Computed values

Ti2TaVN2 (P4mm) by DFT (PBEsol) (remark: doubtful: the cell and its end members may not have kept one structure) => mixing enthalpy with respect to P4/nmm TiVN and P4/nmm TiTaN 37.51 meV atom⁻¹